When LaScAl2O6 (No. 164) is calculated with PBE0, the energy at which optical absorption first reaches 10 per micrometre is 6.283 eV, the reflectance at 589 nm is 9.197 %, the RI at 589 nm is 1.871, the extinction coefficient κ (λ = 589 nm) is 0.000, the RI at 193 nm is 2.298 and the extinction coefficient κ (λ = 193 nm) is 0.207.
When Hf3Zr2TiAg6 (No. 35) is calculated with PET-MAD-S 1.6 (machine-learned potential), the formation energy is -0.09 eV/atom.